Computed values

Q: What does r2SCAN give for MgSnTeO6 in P321?
A: The main component Vzz of the EFG tensor at Mg is 0.28 ×10²¹ V/m², the ηQ(Mg) is 0.86, the Mg NQCC (absolute value) is 1.37 MHz, the maximum magnesium nuclear quadrupole resonance (NQR) frequency is 0.370 MHz, the main component Vzz of the EFG tensor at Sn is -3.86 ×10²¹ V/m² and the ηQ(Sn) is 0.06.

Task: estimate the r2SCAN result for ScZr₂Ni₉ in #166.
Answer: Zr NQCC (absolute value) 7.87 MHz and maximum zirconium nuclear quadrupole resonance (NQR) frequency 2.36 MHz

Q: What does r2SCAN give for ScPd₄Cu in #65?
A: The ε′(633 nm) is 2.8 and the imaginary part of the relative permittivity at 633 nm is 23.

Q: What does r2SCAN give for PbBiPuO₆ in #163?
A: The effective mass of electrons is 18.00 m₀.